First-principles data

At the r2SCAN+rVV10 level, the band of the Si-O stretch of O bonded to Ru and Si (mixed with the Si-O stretch of OH bonded to Si; the lower in wavenumber of 2 such; one mode per cell) at the reacting site after the step O-H* + O-Ru(C5H5)* → (O)2Ru* + CpH (earlier: RuCp2 binds at O-H and loses Cp as CpH) on a-SiO2 (4.1 OH/nm²) (1.5 nm² cell) (remark: one small patch, and a learned potential made the glass; the product may have lower forms) shows an avg. bond length (stretching bonds) of 1.615 Å, an axial component of the bond's Cartesian interatomic force constant of 27.0 eV/Å² and a relative contribution of the named vibration to the band of 63 %.